Si dangling bond (three O back bonds) near the SiO2/Si(001) interface (model 4), a-SiO2 side of interface 1, d = 3.8 Å by TASK (remark: one site in one model; the same calculation in HSE06 missed its lab check) → defect level (+1/0) above EV of silicon 0.74 eV